Crystal & System & Method & Remark & ⁷¹Ga quadrupolar coupling constant C_Q [MHz] & EFG asymmetry parameter η \\
\hline
amorphous oxide of In and Ga in the atomic ratio 1:2 & Ga atom (bonded to 5 O at 1.81 to 2.03 Å), quenched, defect-free, sample ID 8 & DFT (r2SCAN) & such values missed their lab check; a learned potential made the glass & -23.9 & 0.66 \\